With r²SCAN+rVV10, we obtain for CrPTeS3 (space group #12) an absolute value of the spin moment μS at the Cr site (SOC included) of 2.73 μ_B.